First-principles data

diffusion of the pair of substitutional P and a vacancy on Si sites along the Σ5 (310)[001] symmetric tilt grain boundary in fluorite CoSi2
functional: r²SCAN
remark: not checked against measurements
segregation energy from the same defect in bulk CoSi2 (negative if bound): -1.91 eV